Calculated properties

Crystal & Space group & System & Functional & Remark & Result \\
\hline
MnNiCl2I2 & Cm & sheet, 1 layer & rev-vdW-DF2 & - & average nearest-neighbor distance 2.558 angstrom; vertical height h between the lowest and highest atoms 2.999 angstrom; a 3.792 angstrom; cell parameter along the b axis 6.552 angstrom \\
WMo2SnTe8 & Pm & sheet, 2 layers & PBE+D3(BJ) & - & average nearest-neighbor distance 2.778 angstrom; vertical height h between the lowest and highest atoms 25.14 angstrom; mean interlayer distance 13.87 angstrom \\
zinc-blende BP & F-43m & (110) surface, 9.6 Å film & DFT (PBEsol) & - & average nearest-neighbor distance 1.924 angstrom; film thickness measured between the outermost atomic centers 8.262 angstrom; smallest interatomic separation 1.887 angstrom \\
indium metal & - & (100)-cut slab, approximately 8 Å thick, with Sn on the outermost In sites & DFT (PBEsol) & - & average nearest-neighbor distance 3.065 angstrom; vertical height h between the lowest and highest atoms 6.019 angstrom; nearest-neighbor distance between a substituted site and the rest of the film 3.010 angstrom \\
Pd$_{3}$In & - & (100)-cut slab, ~8 Å slab cut parallel to {110} of the tetragonal parent structure, with Mg occupying the outermost In sites & DFT (PBEsol) & - & average nearest-neighbor distance 2.705 angstrom; vertical height h between the lowest and highest atoms 6.027 angstrom; nearest-neighbor distance between a substituted site and the rest of the film 2.721 angstrom \\
monoclinic In$_{3}$AlGaP$_{5}$ (0 1 0) surface & Cm & slab thickness = 6.0 Å & DFT (PBEsol) & - & average nearest-neighbor distance 2.409 angstrom; film thickness measured between the outermost atomic centers 4.580 angstrom; smallest interatomic separation 2.316 angstrom \\
AuIn2 & Fm-3m & (110) surface, 9.2 Å film & DFT (r2SCAN) & - & average nearest-neighbor distance 2.838 angstrom; film thickness measured between the outermost atomic centers 7.357 angstrom; smallest interatomic separation 2.795 angstrom \\
CsCl-type HfRu (1 1 0) surface & - & slab thickness = 11.4 Å & DFT (PBEsol) & - & average nearest-neighbor distance 2.717 angstrom; film thickness measured between the outermost atomic centers 9.086 angstrom; smallest interatomic separation 2.630 angstrom \\
monoclinic Ti$_{3}$MoSi$_{2}$C$_{6}$ (1 0 0) surface & C2 & slab thickness = 4.8 Å & DFT (r2SCAN) & - & average nearest-neighbor distance 1.864 angstrom; film thickness measured between the outermost atomic centers 3.315 angstrom; smallest interatomic separation 1.794 angstrom \\
rhombohedral lithium indium disulfide (11$\bar{2}$0) surface & R3m & slab thickness = 7.5 Å & DFT (PBEsol) & - & average nearest-neighbor distance 2.451 angstrom; film thickness measured between the outermost atomic centers 6.436 angstrom; smallest interatomic separation 2.407 angstrom \\
cubic CoCuAl (1 1 0) surface & F$\bar{4}$3m & slab thickness = 5.8 Å & DFT (PBEsol) & doubtful & average nearest-neighbor distance 2.333 angstrom; film thickness measured between the outermost atomic centers 4.560 angstrom; smallest interatomic separation 2.241 angstrom \\
Fe2As & P4/nmm & (100) surface, 5.4 Å film & DFT (PBEsol) & - & average nearest-neighbor distance 2.405 angstrom; film thickness measured between the outermost atomic centers 3.852 angstrom; smallest interatomic separation 2.383 angstrom \\
MnP-type ZrTe & Pnma & (010) surface, 5.7 Å film & DFT (PBE) & - & average nearest-neighbor distance 2.833 angstrom; film thickness measured between the outermost atomic centers 4.464 angstrom; smallest interatomic separation 2.798 angstrom \\
orthorhombic IrPdSi$_{2}$ (1 0 0) surface & Pmn2$_{1}$ & slab thickness = 8.7 Å & DFT (PBEsol) & - & average nearest-neighbor distance 2.359 angstrom; film thickness measured between the outermost atomic centers 6.862 angstrom; smallest interatomic separation 2.313 angstrom \\
Fe2P-type Pt$_{2}$Ge (10$\bar{1}$0) surface & - & slab thickness = 11.7 Å & DFT (PBEsol) & - & average nearest-neighbor distance 2.476 angstrom; film thickness measured between the outermost atomic centers 10.04 angstrom; smallest interatomic separation 2.366 angstrom \\
NaAgO & F-43m & (110) surface, 10.1 Å film & DFT (PBE) & - & average nearest-neighbor distance 2.268 angstrom; film thickness measured between the outermost atomic centers 8.321 angstrom; smallest interatomic separation 2.100 angstrom \\
monoclinic AlCu (0 0 1) surface & C2/m & slab thickness = 4.3 Å & DFT (PBE) & - & average nearest-neighbor distance 2.440 angstrom; film thickness measured between the outermost atomic centers 2.522 angstrom; smallest interatomic separation 2.440 angstrom \\
rutile vanadium(IV) oxide (1 0 0) surface & P4$_{2}$/mnm & slab thickness = 6.9 Å & DFT (PBE) & - & average nearest-neighbor distance 1.842 angstrom; film thickness measured between the outermost atomic centers 6.542 angstrom; smallest interatomic separation 1.788 angstrom \\
tetragonal HfTiN$_{2}$ (1 0 0) surface & P4/nmm & slab thickness = 7.8 Å & DFT (PBE) & - & average nearest-neighbor distance 2.093 angstrom; film thickness measured between the outermost atomic centers 6.219 angstrom; smallest interatomic separation 2.019 angstrom \\
MnPSeS2 & - & sheet & DFT (PBEsol) & not the ground state & average nearest-neighbor distance 2.171 angstrom; vertical height h between the lowest and highest atoms 3.426 angstrom; a 6.028 angstrom; cell parameter along the b axis 10.46 angstrom; mean nearest-neighbour (NN) separation for selenium 2.202 angstrom; mean nearest-neighbour (NN) separation for sulfur 2.047 angstrom \\
iron rhodium & - & (110)-cut slab, approximately 10 Å thick, with Zr on the outermost Fe sites & DFT (PBEsol) & - & average nearest-neighbor distance 2.569 angstrom; vertical height h between the lowest and highest atoms 9.123 angstrom; nearest-neighbor distance between a substituted site and the rest of the film 2.610 angstrom \\
monoclinic niobium diantimonide (1 1 0) surface & C2/m & slab thickness = 6.7 Å & DFT (PBEsol) & - & average nearest-neighbor distance 2.813 angstrom; film thickness measured between the outermost atomic centers 5.657 angstrom; smallest interatomic separation 2.806 angstrom \\
monoclinic HfTiS$_{2}$Se$_{2}$ & P2/m & nanosheet, 1-layer-thick film & PBE+D3(BJ) & - & average nearest-neighbor distance 2.499 angstrom; vertical height h between the lowest and highest atoms 3.186 angstrom; a 3.551 angstrom; cell parameter along the b axis 6.164 angstrom \\
rhombohedral Zr$_{2}$RuFeSe$_{2}$ (11$\bar{2}$0) surface & R3m & slab thickness = 6.3 Å & DFT (PBE) & doubtful & average nearest-neighbor distance 2.480 angstrom; film thickness measured between the outermost atomic centers 4.388 angstrom; smallest interatomic separation 2.406 angstrom \\
orthorhombic HfTiSi$_{2}$ (0 1 0) surface & Pmc2$_{1}$ & slab thickness = 15.4 Å & DFT (PBE) & - & average nearest-neighbor distance 2.523 angstrom; film thickness measured between the outermost atomic centers 14.46 angstrom; smallest interatomic separation 2.390 angstrom \\
tetragonal Nb$_{5}$Te$_{4}$ (0 0 1) surface & I4/m & slab thickness = 5.5 Å & DFT (PBEsol) & - & average nearest-neighbor distance 2.710 angstrom; film thickness measured between the outermost atomic centers 4.067 angstrom; smallest interatomic separation 2.500 angstrom \\
orthorhombic iron tetraboride (0 1 0) surface & - & slab thickness = 5.3 Å & DFT (PBEsol) & - & average nearest-neighbor distance 1.730 angstrom; film thickness measured between the outermost atomic centers 4.645 angstrom; smallest interatomic separation 1.619 angstrom \\
C40 tantalum disilicide (0001) surface & P6$_{2}$22 & slab thickness = 8.7 Å & DFT (PBEsol) & - & average nearest-neighbor distance 2.576 angstrom; film thickness measured between the outermost atomic centers 6.712 angstrom; smallest interatomic separation 2.525 angstrom \\
Pt2Bi3Sb & R-3 & (0001) surface, 7.9 Å film & DFT (PBEsol) & - & average nearest-neighbor distance 2.815 angstrom; film thickness measured between the outermost atomic centers 6.230 angstrom; smallest interatomic separation 2.789 angstrom \\
trigonal NbGeCSi (11$\bar{2}$0) surface & P3m1 & slab thickness = 7.3 Å & DFT (PBEsol) & - & average nearest-neighbor distance 2.099 angstrom; film thickness measured between the outermost atomic centers 7.112 angstrom; smallest interatomic separation 1.926 angstrom \\
molybdenum diboride & - & (11$\bar{2}$0)-cut slab, approximately 11 Å thick, with Cr on the outermost Mo sites & DFT (PBEsol) & - & average nearest-neighbor distance 1.921 angstrom; vertical height h between the lowest and highest atoms 9.092 angstrom; nearest-neighbor distance between a substituted site and the rest of the film 2.205 angstrom \\
orthorhombic GeSc$_{2}$SeTe$_{3}$ (1 0 0) surface & Imm2 & slab thickness = 11.4 Å & DFT (PBEsol) & - & average nearest-neighbor distance 2.676 angstrom; film thickness measured between the outermost atomic centers 9.329 angstrom; smallest interatomic separation 2.531 angstrom \\